Simulation summary

| formula | symmetry | case | functional | remark | result |
|---|---|---|---|---|---|
| wurtzite GaN with 16.7% Mg and 16.7% Sn on the cation sublattice | - | fully relaxed Ga32Mg8Sn8N48 supercell, one special quasi-random structure | r2SCAN | not checked against measurements | longitudinal bulk acoustic wave velocity along the c axis, open circuit 7.50 km s⁻¹ |
| Si | No. 227 | Pt interstitial at the interstitial-type Frank partial dislocation, Burgers vector 1/3⟨111⟩, line along ⟨110⟩, fault plane (111), core structure: 5/7 ring, with every atom fourfold, one defect per 15.4 Å of line | dielectric-dependent r2SCAN hybrid on r2SCAN geometries | the same calculation in r2SCAN missed its lab check | binding energy to the dislocation in charge state 0 (positive = attractive) 1.90 eV |
| aniline inhibitor adsorbed on uncovered Re(0001) | - | molecularly adsorbed at 0.95 per nm² | r2SCAN+rVV10 | this method missed its lab check | binding energy to the surface (negative if bound) -3.06 eV |
| GaN(0001), with three Cl for every four top Ga atoms | - | band of the Ga-Cl stretch of Cl bonded to Ga (3 modes per cell), 1.0 nm² cell | r2SCAN+rVV10 | the slab has an unscreened polarization field; less sure, as it couples to atoms that were held | intensity-weighted mean harmonic frequency 406 1/cm |
| a single Hf adatom at a close-packed step of Al(100) | - | - | RPBE | the same calculation in r2SCAN+rVV10 missed its lab check on metal adatoms; the adatom is metastable, as it's lower once it enters or rearranges the surface | E_ads(step foot) relative to the gas-phase atom (negative = exothermic) -4.644 eV |
| HfSiO4 | I41/amd | Ru on Si's site | r2SCAN | this charge state isn't settled | dNN(Ru–O) at q = +1 1.80 Å; off-center displacement of Ru (charge state +1) 0.01 Å; dNN(Ru–O) at q = -2 1.92 Å; off-center displacement of Ru (charge state -2) 0.32 Å |
| nonpolar orthorhombic Pbcn polymorph of HfO2 at an Gd cation fraction of 6.25% and a compensating O-vacancy site fraction of 1.56% | - | film constrained in plane to the (001) net of the polar phase, biaxially strained by -2%, own lowest-energy orientation, alloy modeled by one Hf30Gd2O63 SQS | r2SCAN+rVV10 | - | average Bader charge of Gd 2.21 e; average Bader charge of Hf 2.73 e; average Bader charge of O -1.37 e |
| amorphous In2O3 (a-In2O3) | - | O atom (bonded to 4 In; 3.42 Å from the defect) at interstitial H (charge -1; as a hydroxyl; nearest metals In at 2.5 Å, In at 2.7 Å, In at 2.9 Å, In at 2.9 Å and In at 3.1 Å) | r2SCAN | such values missed their lab check; a learned potential made the glass; the structure isn't a minimum in HSE06; it may ionize in a larger cell; metals trap two of the electrons, and in HSE06 such forms are almost never as stable as charge +1 | ¹⁷O QCC (C_Q) 1.96 MHz; quadrupole asymmetry parameter η 0.32 |
| cleavage of CH2CHCH2* into CH2CCH2* + H* on a δ-Ni2Si(100) slab (cell axes b < a < c) terminated by Ni and pre-covered by 1.9 Cl per nm² | - | supercell area of 1.05 nm² | rev-vdW-DF2 | - | carbon-hydrogen distance in the activated complex (bond being broken) 1.92 Å; magnitude of the imaginary vibrational wavenumber at the saddle point, slab kept rigid 435 1/cm; total net Bader charge of the adsorbed species in the TS geometry -0.59 e; zero-point energy contribution to the forward activation barrier -0.20 eV |
| H3PO4 attack on a Si(OH)F2-OSiH3 cluster representing SiO2 with Si–O bond rupture in aqueous medium | - | associative pathway, 4 additional explicit waters, etchant concentration 1 mol/L | PBE0-D3(BJ)/SMD//B3LYP-D4 | this method missed its lab check; in ωB97M-V/SMD it lies below a neighboring minimum, so is no barrier from that side | Gibbs energy ΔG of transition state 2 (transfer of hydrogen) relative to the infinitely separated reactants at 25 °C 34.8 kJ mol⁻¹ |
| bare Au(111) | - | ordered monolayer of the carboxylic acid C8H8O2 (R-COOH → RCOO* + ½ H2, R = benzyl), 3.92 molecules per nm², 2 per cell | rev-vdW-DF2 | this kind of calculation missed its lab check; such tilts were far too large; without the herringbone reconstruction | average tail tilt angle from the surface normal 68 deg |
| cuprite (Cu2O) | - | hydrogen at an interstitial site (H(i)), net spin moment: 1 μB for charge 0, 0 μB for charge -1, metastable defect configuration for charge 0 | DD-r2SCAN | such values missed their lab check | vertical transition energy for radiative electron capture, initial charge state 0 0.88 eV; E_opt (vertical), hole photoionization to the valence band from charge 0 1.26 eV |
| zinc-blende GaAs | F-43m | interstitial Cl, charge +1 | HSE06 | from a small supercell, whose images affect the defect strongly; rough, as an atom is too loosely held to be harmonic | Cl–As stretching force constant for the nearest As atom 9.9 eV/Å²; Cl–Ga stretching force constant for the nearest Ga atom 6.5 eV/Å²; Cl–As stretching force constant for the 2nd nearest As atom 3.0 eV/Å²; Cl–Ga stretching force constant for the 2nd to 3rd nearest Ga atoms 1.2 eV/Å² |
| a-SiO2 with 1.4 free OH/nm² | - | one impact of a neutral 25 eV O atom, incident along the normal, aimed at a point 0.1 Å from the highest Si atom, on a line that passes 1.28 Å from O at the top and 1.96 Å from H 0.1 Å above the top, slab at 0 K | PBEsol molecular dynamics | not checked against measurements; one trajectory, not a mean; a learned potential made the glass | number of the slab's original bonds that stay broken between surviving atoms after relaxing 0.00; number of new bonds in the slab between the atoms that remain, after relaxing 0.00 |
| hydroxylated monoclinic HfO2(-111), with 2.3 terminal OH and 2.3 bridging OH per nm², after adding 6.1 HF per nm² | - | one impact of a neutral 25 eV Ar atom, normal incidence (θ = 0°), target point 0.1 Å from the highest Hf atom, passing 1.56 Å from H 0.9 Å above the top and 1.62 Å from H 0.8 Å above the top, slab held at 0 K, at F_max on the projectile | RPBE on r2SCAN geometries | not checked against measurements; one trajectory, not a mean | potential energy referenced to the undisturbed surface and a distant projectile 9.81 eV |
| amorphous InGaZnO4 (cooled at 3 K/ps) | - | O atom (neighbours In at 2.18 Å (which has 5 O), In at 2.23 Å (4 O), In at 2.23 Å (5 O), In at 2.25 Å (6 O); 2.77 Å from the defect) at an O vacancy holding one H (charge 0; as H on metal; the missing O was bonded to 2 In and 1 Zn; nearest metals In at 1.9 Å, In at 2.1 Å, Zn at 2.1 Å, Ga at 3.3 Å and Zn at 3.4 Å) | r2SCAN | a learned potential made the glass; it may ionize in a larger cell; this form is never the stable one in HSE06 | s-projected atomic spin population (PAW sphere) 0.015 electrons; p-projected spin density integrated over the atomic PAW sphere 0.066 electrons |
| the product complex of the gas-phase protolysis Mo(CH2CHCH2)Cp(CO)2 + CH3CH(CH3)OH → Mo(CH3CH(CH3)O)Cp(CO)2 + CH3CHCH2 | - | singlet | ωB97X-D3(BJ) | - | H–C separation for the bond created by the reaction 1.10 Å; MBO(H–C) for the bond formed during the reaction 0.96 |
| (OH + H)/AlN(10-10) at full coverage (one OH atop each surface Al, one H atop each surface N) | - | band of the bend of OH bonded to Al (mixed with the Al-O stretch of OH bonded to Al; one mode per cell) at the reacting site after the step O-H* + Hf(NMe2)4 → O-Hf(NMe2)3* + HNMe2, 0.9 nm² surface cell | PBEsol | not checked against measurements; the product may have lower forms; rough, from few k-points | IR intensity per cell summed over both in-plane directions 94 km/mol |
| aqueous [Rh(C3H4N2)(H2O)5]³⁺ | - | octahedral, singlet, ligand bound by 1 ring N, protonated at ring N; ligand, in any protonation state: imidazole | B3LYP-D4/C-PCM with no outer waters | - | distance from the most positive H to its bonded O atom 0.976 Å; E_ZPE 539.0 kJ mol⁻¹; co-ordination number of the rhodium centre 6 |
| cubic diamond (C) | - | hydrogen at an interstitial site paired with a substitutional germanium dopant (H(i)–Ge(C)), net spin moment: 0 μB for charge +1, 1 μB for charge 0 | DD-r2SCAN | it has rearranged away from the named sites; the pair isn't bound at some charges; such values missed their lab check | vertical transition energy for radiative electron capture, initial charge state +1 3.62 eV; E_abs for electron photoemission to the conduction band from q = 0 (vertical) 4.31 eV; vertical photoluminescence energy for hole capture at charge 0 1.28 eV; E_opt (vertical), hole photoionization to the valence band from charge +1 1.97 eV |
| Mo substituting for Ru at the Σ3 (111)[1-10] symmetric tilt grain boundary in CsCl-type RuAl | - | 1.62 solutes per nm² of boundary | r2SCAN | not checked against measurements | minimum E_seg with respect to an equivalent bulk RuAl site (negative if bound) -0.77 eV |
| hydroxylated α-Al2O3(0001), with 15.3 bridging OH per nm² | - | reaction O-Zr(NMe2)3* + H2O → O-Zr(NMe2)2(OH)* + HNMe2 (co-reactant's ligand exchange; following O-H* + Zr(NMe2)4 → O-Zr(NMe2)3* + HNMe2; the grafted Zr is bonded to one O and two OH of the surface), cell area 1.37 nm² | r2SCAN+rVV10 | - | calculated thin-slab band gap including surface states before the reaction 3.58 eV; calculated thin-slab band gap including surface states after the reaction and removal of any gaseous product 3.83 eV |
| argutite (GeO2) | - | silver-on-germanium substitution (Ag(Ge)), net spin moment: 1 μB for charge 0, 2 μB for charge -1 | HSE06 | such energies were too low in their lab check | vertical transition energy for radiative electron capture, initial charge state 0 1.34 eV; E_abs for electron photoemission to the conduction band from q = -1 (vertical) 3.20 eV; vertical photoluminescence energy for hole capture at charge -1 0.58 eV; E_opt (vertical), hole photoionization to the valence band from charge 0 2.43 eV |
| fluorinated anatase TiO2(101), with 10.3 F per nm² | - | reaction Ti* + 4 F* + 3 HNMe2(g) → Ti vacancy + TiF(NMe2)3(g) + 3 HF(g) at a top Ti atom (originally bonded to 4 O and 2 F), 1.16 nm² supercell | HSE06-D3(BJ)//r2SCAN+rVV10 | r2SCAN+rVV10 missed its lab check on which materials etch | overall reaction energy per removed atom 6.29 eV |
| SiCl3I adsorbed on Si/Ti-terminated Ti5Si3(0001) | - | - | rev-vdW-DF2 | the program warned about an electronic state | shortest Cl–Ti bond length between adsorbate and surface 2.40 Å; shortest Si–Ti bond length between adsorbate and surface 2.74 Å; shortest I–Ti bond length between adsorbate and surface 2.89 Å; longest Cl-Si bond length in the adsorbate 2.40 Å; length of the Si–I bond in the adsorbed state 2.62 Å |
| Ce-doped Zn2SnO4 (P4122), 12.5% Ce_Sn, 1.5×10²¹ cm⁻³ | - | neutral dopants on a regular lattice, r2SCAN cell of the dopant-free crystal, SOC off | TASK on r2SCAN geometries | not checked against measurements | calculated undoped host band gap 2.892 eV |
| amorphous In-Ga-Zn oxide (In:Ga:Zn = 2:1:2) | - | 11 O atoms (those within 4 Å of the defect) at interstitial H (charge -1; as H on metal; nearest metals Zn at 1.7 Å, Zn at 1.7 Å, In at 3.2 Å, In at 3.2 Å and Zn at 3.5 Å) | r2SCAN | not checked against measurements; a learned potential made the glass; usually not the lowest form at this charge; without the cell's charged background, about 0.2 eV higher per unit of positive charge | average initial-state O 1s BE shift vs. the same atoms in the defect-free cell 0.02 eV |
| Ru(10-10) with 1.1×10¹⁴ F/cm² on its terrace | - | etch step *Ru + *F → RuF(g) (the Ru is an adatom, and takes F from the terrace), 0.92 nm² supercell | RPBE//r2SCAN+rVV10 | not checked against measurements; its electronic state is in doubt; r2SCAN+rVV10's magnetism here may be an artefact; the saddle may be that of another motion | barrier height 0.12 eV; reverse barrier from the adsorbed products -0.04 eV |
| Re impurity at the coincidence-matched Mo(110)/bilayer-graphene heterointerface | - | interfacial area of 1.12 nm² per solute, 16:22 surface-cell matching, rotated 6.2°, strains of -0.1% and -2.6% applied to the graphene | r2SCAN+rVV10 | not checked against measurements; an idealized interface, with no sites tried inside the graphene | ΔE_seg^s, bulk Mo substitutional site → Mo fracture surface (negative if segregation is favored) 0.01 eV |
| amorphous SiO2 with one OH group to six Si (modelled as Si36O75H6) | - | reaction Si-O + H2S → Si-SH + H-O of one molecule with one Si-O bond, at one 1.61 Å bond picked as typical, with the attacked Si bonded to 4 O, and the leaving O to 2 Si at an angle of 150° to the bond, at the transition state | r2SCAN+rVV10 | the glass is a bond-switching model | partial charge of the attacked silicon from Bader analysis 3.14 e; Bader charge on the leaving O atom -1.51 e; Bader charge of the sulfur from the molecule -0.58 e; AIM charge on the hydrogen atom being transferred 0.67 e |
| free-standing ZrO2 slab (parent phase: monoclinic P21/c, orientation: (-111), cation layers: 6) | - | 1 substitutional Be (Zr site, central layers) and 1 V_O per 44 Å² supercell, clean slab | LDA on r2SCAN+rVV10 geometries | not checked against measurements | ΔE_sol per Be, B4 BeO → m-ZrO2 3.194 eV per Be; magnitude of the dopant-induced change in the vacuum potential step across the slab 0.29 eV |
| 4H-SiC | - | oxygen at an interstitial site paired with a beryllium-on-silicon substitution (O(i)–Be(Si)), 4H polytype, charge -1, Cs symmetry, local vibrational mode: the 4th highest of 4, mostly of atoms other than the defect's O and Be, in a phonon gap | r2SCAN | - | kinetic energy distribution (KED) fraction for one carbon atom 1.93 Å from the defect's beryllium 0.51; normalised kinetic energy distribution (KED) weight of the Si atom contributing more to the mode out of 2 nearby 0.11; modal KE fraction (nearby Si, lower value of 2) 0.06; KE(defect Be)/KE(mode) 0.06 |